compound	space group	functional	minimum direct energy gap less the fundamental gap with the dielectric-dependent hybrid DD-r²SCANH [eV]
double perovskite barium magnesium tungstate	-	DD-r2SCANH with spin-orbit coupling	0.06
La6O12U	R-3	DD-r2SCANH with spin-orbit coupling	0.02
O7Ta2Th	C2/m	DD-r2SCANH with spin-orbit coupling	0.00
Ag2In2S6Si	Cc	DD-r2SCANH with spin-orbit coupling	0.00
AgC6F5 ((pentafluorophenyl)silver(I))	Cmcm	DD-r2SCANH with spin-orbit coupling	0.54
YAg3Te3	R-3	DD-r2SCANH with spin-orbit coupling	0.00
La2MgO2Se2	P-4m2	DD-r2SCANH with spin-orbit coupling	0.00
CeSiO4	I41/amd	DD-r2SCANH with spin-orbit coupling	0.06
GeLi2S4Zn	Pc	DD-r2SCANH with spin-orbit coupling	0.16
B6CaO18SnSr6	R-3	DD-r2SCANH with spin-orbit coupling	0.07
AlGa2N3	Cmc21	DD-r2SCANH with spin-orbit coupling	0.00
ordered Mg0.8Hg0.2S	R3m	DD-r2SCANH with spin-orbit coupling	0.00